First-principles data

HSE06 gives magnesium and molybdenum co-doped tetragonal-phase ZrO2 (P42/nmc), at 6.25% and 6.25% of cation sites, respectively (stress-free, one quasi-random Zr28Mg2Mo2O64 cell) (remark: the same calculation in r2SCAN+rVV10 missed its lab check; the tetragonal cell is distorted, and is tetragonal only on average; the cell is held, and may deform if free) an orientationally averaged static dielectric constant, clamped cell of 38.8, a minimum principal value of the static relative permittivity tensor at fixed strain of 22.0, a middle principal static relative permittivity at fixed strain of 39.8 and a maximum principal static dielectric constant, strain-clamped of 54.7.

r2SCAN+rVV10 gives polar orthorhombic (Pca21) HfO2 with Pr on 18.8% of the cation sites and compensating vacancies on 4.69% of the O sites (stress-free, one quasi-random Hf26Pr6O61 cell) (remark: the polar phase is strongly distorted) an orientationally averaged static dielectric constant, clamped cell of 22.9, a clamped static relative permittivity along a (long axis) of 21.7, a static dielectric tensor component ε_22 at constant strain of 23.5 and a clamped static relative permittivity along the polar axis c of 23.6.

r2SCAN+rVV10 with PBEsol's Born charges and ε∞ gives a Ruddlesden-Popper Sr5Ti4O13 supercell (2 f.u.) in which Hf replaces 1 of the Ti atoms (stress-free, space group C2, the ideal Ruddlesden-Popper cell's axes a ≤ b, single domain at 0 K and fixed strain) (remark: this method missed its lab check; a very soft mode makes the permittivity uncertain along one axis; functionals disagree on whether it's polar) a ⟨ε_s⟩ of 342, an ε_s along a of 476, a static dielectric tensor component ε_bb of 496 and a static k value in the c direction of 53.8.

LDA gives ZrO2 with the monoclinic P21/c structure and dual cation substitution by Ba (3.12%) and Mo (3.12%) (stress-free, one quasi-random Zr30BaMoO64 cell) an orientationally averaged static dielectric constant, clamped cell of 21.1, a minimum principal value of the static relative permittivity tensor at fixed strain of 17.2, a middle principal static relative permittivity at fixed strain of 22.0 and a maximum principal static dielectric constant, strain-clamped of 24.0.

LDA gives the perovskite phase of KNbO3 ((110) film at 0% biaxial strain, space group R3m, pseudocubic axes a ≤ b, single domain at 0 K and fixed strain) (remark: the same calculation in r2SCAN+rVV10 missed its lab check; the cell is polar, so this may be a frozen ferroelectric's response; one mode may be slightly unstable) a ⟨ε_s⟩ of 74.0, an out-of-plane static dielectric constant of 61.2, an ε_s along a of 73.7, a static dielectric tensor component ε_bb of 73.7 and a static k value in the c direction of 74.6.

PBEsol gives perovskite BaTiO3 with 2 Nd for Ba and 1 Ba vacancy in 8 formula units (lowest arrangement found, stress-free, space group P4mm, pseudocubic axes a ≤ b ≤ c, single domain at 0 K and fixed strain) (remark: the same calculation in r2SCAN+rVV10 missed its lab check; the cell is polar, so this may be a frozen ferroelectric's response) a ⟨ε_s⟩ of 287, an ε_s along a of 412, a static dielectric tensor component ε_bb of 412 and a static k value in the c direction of 35.9.

r2SCAN gives polar orthorhombic ZrO2 (space group Pca2_1) with 3.12% of the cations replaced by Ge and 3.12% by Sn (stress-free, one quasi-random Zr30GeSnO64 cell) an orientationally averaged static dielectric constant, clamped cell of 26.5, a clamped static relative permittivity along a (long axis) of 21.0, a static dielectric tensor component ε_22 at constant strain of 28.9 and a clamped static relative permittivity along the polar axis c of 29.7.

HSE06 gives Mg:Hf0.5Zr0.5O2, monoclinic P21/c, with Mg on 3.12% of cation sites, compensating V_O on 1.56% and uncompensated V_O on 1.56% of O sites (stress-free, one quasi-random Zr16Hf15MgO62 cell) (remark: not checked against measurements) an orientationally averaged static dielectric constant, clamped cell of 17.9, a mean optical dielectric constant of 4.47, a minimum principal value of the static relative permittivity tensor at fixed strain of 15.2, a middle principal static relative permittivity at fixed strain of 18.5 and a maximum principal static dielectric constant, strain-clamped of 19.9.

LDA gives Y-doped, O-deficient tetragonal HfO2 (P42/nmc) with Y on 12.5% of cation sites and compensating vacancies on 3.12% of O sites (clamped to the polar phase's (001) plane at +2% biaxial strain, in its own lowest orientation, one quasi-random Hf28Y4O62 cell) (remark: the same calculation in r2SCAN+rVV10 missed its lab check; the tetragonal cell is distorted, and is tetragonal only on average) an orientationally averaged static dielectric constant, clamped cell of 22.4, a static permittivity normal to the film at fixed strain, with its fourfold axis in the film's plane of 23.4, a minimum principal value of the static relative permittivity tensor at fixed strain of 18.5, a middle principal static relative permittivity at fixed strain of 22.6 and a maximum principal static dielectric constant, strain-clamped of 25.9.

PBEsol predicts that monoclinic (P21/c) Hf0.75Zr0.25O2 with Ge on 3.12% of the cation sites (stress-free, one quasi-random Hf23Zr8GeO64 cell) has an orientationally averaged static dielectric constant, clamped cell of 18.9, a minimum principal value of the static relative permittivity tensor at fixed strain of 15.7, a middle principal static relative permittivity at fixed strain of 19.4 and a maximum principal static dielectric constant, strain-clamped of 21.6.